formula, theory, remark, migration barrier of the Si_Mo–V_Mo complex in the [001] direction [eV], migration barrier of the Si_Mo–V_Mo complex in the [1-20] direction [eV], migration energy of the Si interstitial or interstitialcy along [001] [eV]
in-plane Si diffusion in the Σ5 (210)/[001] symmetric tilt GB of BCC Mo, GGA-PBEsol, the same calculation in r2SCAN missed its lab check, 1.64, 2.74, 1.35